Calculated properties

Calculations on TiNb2MoO6 [R3] with DFT (PBEsol) yield a magnetic moment of 0.20 μ_B/atom.